Calculated properties

Task: estimate the DFT-HSE06 result for GeSiCSn (I212121) (+2% uniaxial strain along [010]).
Answer: a-axis lattice constant 5.135 Å, lattice parameter b 5.451 Å, cell length c 10.26 Å, density ρ 5.353 g/cm^3, mean nearest-neighbour distance 2.137 Å and shortest center-to-vertex distance in the C coordination polyhedron 1.932 Å